Calculated properties

## YCdGa in P63mc
DFT (r2SCAN) results
calculated density: 6.70 g cm⁻³
energy relative to competing phases: 22 meV per atom
energy of cohesion: 3.26 eV/atom
Fermi-level density of states: 0.13 per eV per atom

## C1 K4 O5 in P-1
DFT (r2SCAN) results
calculated density: 2.28 g cm⁻³
energy relative to competing phases: 37 meV per atom
energy of cohesion: 4.11 eV/atom

## Pa1 Se4 Tl3 in I-43m
r2SCAN+rVV10 results
calculated density: 7.86 g cm⁻³
energy relative to competing phases: 201 meV per atom
energy of cohesion: 3.83 eV/atom

## SbIBr2Cl8 in P-1
r2SCAN+rVV10 results
calculated density: 3.26 g cm⁻³
energy relative to competing phases: 60 meV per atom
energy of cohesion: 1.99 eV/atom